Calculated properties

When CoCp adsorbed on Co/Si-terminated CoSi(100) precovered with 13.7 Si per nm² (1.17 nm² of surface per periodic cell) is calculated with rev-vdW-DF2, the shortest bond from adsorbate Co to surface Si is 2.28 Å, the longest Co-C bond length within the adsorbate is 2.11 Å and the longest C-C bond length within the adsorbate is 1.43 Å.
When Co(iPr-amd)2 adsorbed on Si-terminated CoSi2(111) (iPr-amd: N,N'-diisopropylacetamidinate) is calculated with rev-vdW-DF2, the shortest bond from adsorbate Co to surface Si is 2.35 Å, the shortest bond from adsorbate Co to surface Co is 2.43 Å, the shortest bond from adsorbate N to surface Si is 1.87 Å, the longest C-C bond length within the adsorbate is 1.54 Å, the longest C-N bond length within the adsorbate is 1.51 Å and the longest Co-N bond length within the adsorbate is 2.19 Å.